DFT results

When tetragonal Zr2N (I41/amd) is calculated with DFT-PBEsol, the heat of formation is -1.4 eV/atom.

When trigonal CaAg2Se2 (P-3m1) is calculated with DFT (r2SCAN), the min. optical phonon freq. at Γ (imag. as negative) is 66.53 cm^-1.

We ran PET-OMat-S (machine-learned potential) on B2 MnPd (Pm-3m) (+2% biaxial strain in the (110) plane) (remark: not the ground state; without LO-TO splitting) and found that its highest-frequency Γ mode without LO–TO splitting is 197 cm^-1.

When rhombohedral Ca2Co3Pt (R-3m) is calculated with WC, the heat of formation is -0.2 eV/atom.

We ran DFT (LDA) on orthorhombic CaAuAgGe2 (F222) and found that its near-Fermi-level density of states (DOS, window half-width ≈ 0.4 eV) is 0.310 states/eV per atom.

We ran DFT (LDA) on orthorhombic Sr3PdAs4 (Immm) and found that its near-Fermi-level density of states (DOS, window half-width ≈ 0.2 eV) is 0.327 states/eV per atom.

We ran v2-sregTM on cubic Sc2IrAg (Fm-3m) and found that its near-Fermi-level density of states (DOS, window half-width ≈ 0.2 eV) is 0.595 states/eV per atom and its average electron speed at the Fermi level is 4.716 10⁵ m/s.

When rhombohedral Hg5S4Te (R3m) is calculated with Stillinger-Weber (force field), the volume is 27 Å^3/atom.

We ran DFT (LDA) on trigonal BaInGeH (P3m1) and found that its heat of formation is -0.6 eV/atom.

We ran hybrid DFT (HSE06) on CsLuCdBr6 (P312) and found that its calculated minimum direct band gap is 4.601 eV.

When orthorhombic Cu2ZnSiS4 (at 5 GPa) is calculated with DSH, the calculated minimum direct band gap is 3.450 eV. In experiments on Cu2ZnSiS4 (wurtz-stannite, Pmn21) at ambient pressure, the smallest direct gap is 3.32 eV (300 K).

When PtS2O8 (C2/m) is calculated with r2SCAN+D3(BJ) (remark: doubtful: it relaxed to a cell whose proportions differ from the given one's by over 8%), the heat of formation is -1.1 eV/atom.

When CoNi3Ga4Ge4 (I-42m) is calculated with hybrid DFT (HSE06), the near-Fermi-level density of states (DOS, window half-width ≈ 0.4 eV) is 0.307 states/eV per atom.

We ran r2SCAN+D3(BJ)-ATM on orthorhombic AgGaSTe (I212121) and found that its heat of formation is -0.5 eV/atom.

We ran DFT-PBEsol on trigonal Al4NP3 (P3m1) and found that its incompressibility is 98 GPa.

When NbReSSe3 (P3m1) is calculated with rVV10, the volume is 21 Å^3/atom.

We ran DFT-PBEsol on rhombohedral WRu3Si4 (R3) (+1.5% shear strain between [11-20] and [1-100]) and found that its near-Fermi-level density of states (DOS, window half-width ≈ 0.2 eV) is 0.572 states/eV per atom, its strain energy Es is 1.133 meV/atom and its shear component of the stress tensor is 1.814 GPa.

We ran WC on cubic Ru4Cu3NiP4 (P-43m) (on the lattice of Ru4NiPd3P4) (remark: doubtful) and found that its near-Fermi-level density of states (DOS, window half-width ≈ 0.4 eV) is 0.454 states/eV per atom.

When monoclinic W5Mo4 (C2/m) is calculated with DFT (r2SCAN), the min. optical phonon freq. at Γ (imag. as negative) is 96.43 cm^-1.

We ran DFT-PBEsol on tetragonal AlGaSe5 (I-4) (at 0.5 GPa) (remark: without LO-TO splitting) and found that its highest-frequency Γ mode without LO–TO splitting is 371 cm^-1.

When orthorhombic HgMgSe2 (Pmc21) (+2.4% biaxial strain in the (001) plane) is calculated with hybrid DFT (HSE06), the volume is 29 Å^3/atom.

When Cd4BeTe5 (R3m) (-1% uniaxial strain along [0001]) is calculated with DFT-PBEsol, the min. optical phonon freq. at Γ (imag. as negative) is 21.28 cm^-1.

When trigonal BaHfV2O8 (P-3m1) (+2% biaxial strain in the (10-10) plane) is calculated with TPSSh, the calculated minimum direct band gap is 4.091 eV.

When Nb2P3 (P-6m2) is calculated with MACE-MPA-0 (machine-learned potential), the min. optical phonon freq. at Γ (imag. as negative) is 108.6 cm^-1.

When tetragonal LiH4WNS4 (I-4) is calculated with rVV10, the calculated E_gap is 1.8 eV.

We ran PET-OMat-S (machine-learned potential) on Al2RuCu (Fm-3m) and found that its volume is 13 Å^3/atom.

When orthorhombic BaSr3ZnCd (Amm2) is calculated with DFT (r2SCAN), the volume is 41 Å^3/atom.

When TaRu5Si4 (P4/mmm) is calculated with rMS-RPBEl, the near-Fermi-level density of states (DOS, window half-width ≈ 0.2 eV) is 0.354 states/eV per atom.

We ran SCAN on RbAgZrF6 (P312) and found that its average electron effective mass is 0.72 mₑ.

We ran DFT-PBEsol on rhombohedral Ba3Lu4O9 (R32) (-2% biaxial strain in the (0001) plane) (remark: without LO-TO splitting) and found that its highest-frequency Γ mode without LO–TO splitting is 703 cm^-1.

We ran hybrid DFT (HSE06) on tetragonal SrLaTi2O6 (I-42m) and found that its calculated E_gap is 0.0 eV.

When K2CuCl (Cmcm) is calculated with PBEsol+U, the calculated E_gap is 0.0 eV.